Simulation summary

formula & symmetry & theory & result \\
\hline
Sr2LaPtO6 & P2_1/c, monoclinic & r2SCAN & root-mean-square displacement of Sr along one axis at 298 K 0.098 Å; root-mean-square displacement of La along one axis at 298 K 0.076 Å; root-mean-square displacement of Pt along one axis at 298 K 0.059 Å; root-mean-square displacement of O along one axis at 298 K 0.102 Å \\
Rb2Si4O9 & P63/m & r2SCAN & root-mean-square displacement of Rb along one axis at 298 K 0.102 Å; root-mean-square displacement of Si along one axis at 298 K 0.059 Å; root-mean-square displacement of O along one axis at 298 K 0.083 Å \\
La3AlVSe7 & P6_3, hexagonal & r2SCAN+rVV10 & root-mean-square displacement of La along one axis at 298 K 0.099 Å; root-mean-square displacement of Al along one axis at 298 K 0.098 Å; root-mean-square displacement of V along one axis at 298 K 0.090 Å; root-mean-square displacement of Se along one axis at 298 K 0.096 Å \\
Na2Cu(OH)4 (sodium tetrahydroxocuprate) & Pna2_1, orthorhombic & r2SCAN & root-mean-square displacement of Na along one axis at 298 K 0.120 Å; root-mean-square displacement of Cu along one axis at 298 K 0.097 Å; root-mean-square displacement of O along one axis at 298 K 0.117 Å; root-mean-square displacement of H along one axis at 298 K 0.173 Å \\
SnGe3O8 & Immm & r2SCAN & root-mean-square displacement of Sn along one axis at 298 K 0.051 Å; root-mean-square displacement of Ge along one axis at 298 K 0.053 Å; root-mean-square displacement of O along one axis at 298 K 0.066 Å \\
Zr3Zn3N & Fd-3m, cubic & r2SCAN & root-mean-square displacement of Zr along one axis at 298 K 0.066 Å; root-mean-square displacement of Zn along one axis at 298 K 0.079 Å; root-mean-square displacement of N along one axis at 298 K 0.069 Å \\
BaSrMgSi2O7 & P2_1, monoclinic & r2SCAN & root-mean-square displacement of Ba along one axis at 298 K 0.086 Å; root-mean-square displacement of Sr along one axis at 298 K 0.087 Å; root-mean-square displacement of Mg along one axis at 298 K 0.079 Å; root-mean-square displacement of Si along one axis at 298 K 0.071 Å; root-mean-square displacement of O along one axis at 298 K 0.094 Å \\
CaSiN2 (calcium silicon nitride) & Pbca, orthorhombic & r2SCAN & root-mean-square displacement of Ca along one axis at 298 K 0.095 Å; root-mean-square displacement of Si along one axis at 298 K 0.057 Å; root-mean-square displacement of N along one axis at 298 K 0.082 Å \\
Cs2LiVO4 & Cmc2_1, orthorhombic & r2SCAN & root-mean-square displacement of Cs along one axis at 298 K 0.140 Å; root-mean-square displacement of Li along one axis at 298 K 0.133 Å; root-mean-square displacement of V along one axis at 298 K 0.109 Å; root-mean-square displacement of O along one axis at 298 K 0.142 Å \\
AgInZrS4 & Imma, orthorhombic & r2SCAN & root-mean-square displacement of Ag along one axis at 298 K 0.137 Å; root-mean-square displacement of In along one axis at 298 K 0.126 Å; root-mean-square displacement of Zr along one axis at 298 K 0.124 Å; root-mean-square displacement of S along one axis at 298 K 0.106 Å \\
NaVO2 & C2/m, monoclinic & r2SCAN+U & root-mean-square displacement of Na along one axis at 298 K 0.087 Å; root-mean-square displacement of V along one axis at 298 K 0.060 Å; root-mean-square displacement of O along one axis at 298 K 0.070 Å \\
Co3Al3Si & R-3m, rhombohedral & r2SCAN & root-mean-square displacement of Co along one axis at 298 K 0.063 Å; root-mean-square displacement of Al along one axis at 298 K 0.073 Å; root-mean-square displacement of Si along one axis at 298 K 0.076 Å \\
Cs6Cr2O7 & P21/c & r2SCAN+U & root-mean-square displacement of Cs along one axis at 298 K 0.143 Å; root-mean-square displacement of Cr along one axis at 298 K 0.104 Å; root-mean-square displacement of O along one axis at 298 K 0.152 Å \\
Sr3SmRhO6 & R-3c & r2SCAN & root-mean-square displacement of Sr along one axis at 298 K 0.076 Å; root-mean-square displacement of Sm along one axis at 298 K 0.064 Å; root-mean-square displacement of Rh along one axis at 298 K 0.056 Å; root-mean-square displacement of O along one axis at 298 K 0.083 Å \\
La2AlVO6 & P2_1/c, monoclinic & r2SCAN+U & root-mean-square displacement of La along one axis at 298 K 0.069 Å; root-mean-square displacement of Al along one axis at 298 K 0.058 Å; root-mean-square displacement of V along one axis at 298 K 0.054 Å; root-mean-square displacement of O along one axis at 298 K 0.081 Å \\
LiSbF6 (lithium antimony hexafluoride) & R-3, rhombohedral & r2SCAN & root-mean-square displacement of Li along one axis at 298 K 0.137 Å; root-mean-square displacement of Sb along one axis at 298 K 0.098 Å; root-mean-square displacement of F along one axis at 298 K 0.134 Å \\
AcHS & P63/mmc & r2SCAN & root-mean-square displacement of Ac along one axis at 298 K 0.073 Å; root-mean-square displacement of H along one axis at 298 K 0.153 Å; root-mean-square displacement of S along one axis at 298 K 0.088 Å \\
clinopyroxene CaMnSi2O6 & - & r2SCAN+U & root-mean-square displacement of Ca along one axis at 298 K 0.091 Å; root-mean-square displacement of Mn along one axis at 298 K 0.077 Å; root-mean-square displacement of Si along one axis at 298 K 0.065 Å; root-mean-square displacement of O along one axis at 298 K 0.084 Å \\
LaV2Al20 & Fd-3m & r2SCAN & root-mean-square displacement of La along one axis at 298 K 0.070 Å; root-mean-square displacement of V along one axis at 298 K 0.060 Å; root-mean-square displacement of Al along one axis at 298 K 0.093 Å \\
Sr2FeTaO6 & P2_1/c, monoclinic & r2SCAN+U & root-mean-square displacement of Sr along one axis at 298 K 0.085 Å; root-mean-square displacement of Fe along one axis at 298 K 0.062 Å; root-mean-square displacement of Ta along one axis at 298 K 0.054 Å; root-mean-square displacement of O along one axis at 298 K 0.091 Å \\
CsCeS2 & R-3m & r2SCAN+rVV10 & root-mean-square displacement of Cs along one axis at 298 K 0.134 Å; root-mean-square displacement of Ce along one axis at 298 K 0.088 Å; root-mean-square displacement of S along one axis at 298 K 0.100 Å \\
Mg3TeO6 (magnesium orthotellurate) & R-3, rhombohedral & r2SCAN & root-mean-square displacement of Mg along one axis at 298 K 0.072 Å; root-mean-square displacement of Te along one axis at 298 K 0.052 Å; root-mean-square displacement of O along one axis at 298 K 0.074 Å \\
Ruddlesden–Popper Ba3Zr2O7 & - & r2SCAN & root-mean-square displacement of Ba along one axis at 298 K 0.086 Å; root-mean-square displacement of Zr along one axis at 298 K 0.058 Å; root-mean-square displacement of O along one axis at 298 K 0.105 Å \\
spinel zinc aluminum sulfide & - & r2SCAN & root-mean-square displacement of Zn along one axis at 298 K 0.089 Å; root-mean-square displacement of Al along one axis at 298 K 0.083 Å; root-mean-square displacement of S along one axis at 298 K 0.076 Å \\
LaB5O9 & P21/c & r2SCAN & root-mean-square displacement of La along one axis at 298 K 0.071 Å; root-mean-square displacement of B along one axis at 298 K 0.073 Å; root-mean-square displacement of O along one axis at 298 K 0.083 Å \\
CsCoScSe3 & Cmcm, orthorhombic & r2SCAN+rVV10 & root-mean-square displacement of Cs along one axis at 298 K 0.141 Å; root-mean-square displacement of Co along one axis at 298 K 0.109 Å; root-mean-square displacement of Sc along one axis at 298 K 0.104 Å; root-mean-square displacement of Se along one axis at 298 K 0.104 Å \\
ZnMnF4 & P2_1/c, monoclinic & r2SCAN+U & root-mean-square displacement of Zn along one axis at 298 K 0.089 Å; root-mean-square displacement of Mn along one axis at 298 K 0.094 Å; root-mean-square displacement of F along one axis at 298 K 0.115 Å \\
YBiCu2O2S2 & P4mm, tetragonal & r2SCAN & root-mean-square displacement of Y along one axis at 298 K 0.079 Å; root-mean-square displacement of Bi along one axis at 298 K 0.081 Å; root-mean-square displacement of Cu along one axis at 298 K 0.143 Å; root-mean-square displacement of O along one axis at 298 K 0.081 Å; root-mean-square displacement of S along one axis at 298 K 0.095 Å \\
ordered Hg0.75Cd0.25Te & P-43m, cubic & r2SCAN+rVV10 & root-mean-square displacement of Hg along one axis at 298 K 0.206 Å; root-mean-square displacement of Cd along one axis at 298 K 0.167 Å; root-mean-square displacement of Te along one axis at 298 K 0.150 Å \\
brannerite-type zinc metavanadate & - & r2SCAN & root-mean-square displacement of Zn along one axis at 298 K 0.111 Å; root-mean-square displacement of V along one axis at 298 K 0.075 Å; root-mean-square displacement of O along one axis at 298 K 0.098 Å \\
SrAl2Sb2 & R-3m, rhombohedral & r2SCAN+rVV10 & root-mean-square displacement of Sr along one axis at 298 K 0.110 Å; root-mean-square displacement of Al along one axis at 298 K 0.108 Å; root-mean-square displacement of Sb along one axis at 298 K 0.101 Å \\
ordered BaSe0.25S0.75 & P2/m, monoclinic & r2SCAN+rVV10 & root-mean-square displacement of Ba along one axis at 298 K 0.100 Å; root-mean-square displacement of Se along one axis at 298 K 0.106 Å; root-mean-square displacement of S along one axis at 298 K 0.109 Å \\